Calculated properties

Within r²SCAN+rVV10, ThI3Cl [C2/m] is found to have an average partial charge on thorium by Bader partitioning of 2.33 e, an average partial charge on iodine by Bader partitioning of -0.55 e and an average partial charge on chlorine by Bader partitioning of -0.69 e.

ThZn₄ [I4/mmm, No. 139] was studied in r2SCAN meta-GGA, where its average imaginary part of the interband relative permittivity (800–2500 nm) equals 30.

Within r2SCAN meta-GGA, EuAgP₄O₁₂ [P2₁/c, No. 14] is found to have an occupation n_3p per P atom of 1.1, a normalized first moment of the occupied P 3p projected density of states about the VBM of -6.44 eV, an occupation n_2p per O atom of 4.9 and a normalized first moment of the occupied O 2p projected density of states about the VBM of -3.80 eV.

Within r2SCAN meta-GGA, BaSr₃Pd [Pm3̄m, No. 221] is found to have an Im ε_inter at ħω = 3 eV of 4.4 and an Im ε_inter at ħω = 5 eV of 1.4.

TlCoZrS₃ [P2₁/m, No. 11] was studied in r2SCAN meta-GGA, where its minimum cobalt–sulfur bond distance d_min equals 2.28 Å, its minimum zirconium–sulfur bond distance d_min equals 2.51 Å and its minimum thallium–sulfur bond distance d_min equals 3.13 Å.

Within r2SCAN meta-GGA, SrPd2GaSb [P4/nmm] is found to have a L* of 80, a redness (a*) of 0.00, a b* coordinate in CIELAB colour space of 13 and a C* of 13.

Within r²SCAN+rVV10, CsCuNpS₃ [Cmcm, No. 63] is found to have a Pugh's ductility index (B/G) of 1.53, a speed of sound (longitudinal) of 3.59 km/s, a transverse sound velocity of 2.12 km/s, a mean sound velocity v_m of 2.35 km/s, a Debye characteristic temperature of 237 K and a minimum phonon thermal conductivity of 0.50 W/mK.

Within r²SCAN+rVV10 shifted to the HSE06 gap, FrPbBiCl₆ [P312, No. 149] is found to have a direct absorption onset at α = 1 μm⁻¹ of 4.73 eV, a calculated optical absorption onset relative to E_g of 0.27 eV, a direct absorption onset at α = 10 μm⁻¹ of 4.96 eV, a 589 nm absorption coefficient due to k-conserving transitions of 0.00 per μm and a limiting efficiency of a 0.5-micrometre-thick solar cell based on the direct absorption spectrum of 0.0 %.

Ca₂NpTcN₅ [Cmc2₁, No. 36] was studied in HSE06 hybrid DFT, where its calculated bandgap equals 1.04 eV.

Mg₂AuGa [P4/mmm, No. 123] was studied in r2SCAN meta-GGA, where its minimum magnesium–gold bond distance d_min equals 2.83 Å and its minimum magnesium–gallium bond distance d_min equals 2.89 Å.

MnSnF₄ [C2, No. 5] was studied in r²SCAN+U+rVV10 (remark: elastically unstable), where its elastic stiffness constant C44 equals 20.5 GPa, its elastic stiffness constant C55 equals 21.0 GPa, its elastic stiffness constant C66 equals -2.0 GPa, its elastic stiffness constant C15 equals -4.3 GPa, its elastic stiffness constant C25 equals -7.0 GPa and its elastic stiffness constant C35 equals -0.7 GPa.

ZrCuGaGe [P4/nmm] was studied in r2SCAN meta-GGA, where its bulk modulus B equals 118 GPa.

C₂₀H₂₈CoNa₂O₂₆ [P1̄, No. 2] was studied in r²SCAN+U+rVV10, where its cobalt site moment equals 2.64 μB.

Within r2SCAN meta-GGA, Ba₃SrBi₂O₉ [P3̄m1, No. 164] is found to have a calculated bandgap of 0.67 eV.

NiTi₃Sb₂(PO₄)₆ [R3, No. 146] was studied in r²SCAN+U, where its average partial charge on nickel by Bader partitioning equals 1.43 e, its average partial charge on titanium by Bader partitioning equals 2.29 e, its average partial charge on antimony by Bader partitioning equals 2.08 e, its average partial charge on phosphorus by Bader partitioning equals 3.89 e and its average partial charge on oxygen by Bader partitioning equals -1.49 e.

LiCo₂Ge [Fm3̄m, No. 225] was studied in r2SCAN meta-GGA, where its net spin moment equals 0.00 Bohr magnetons per atom.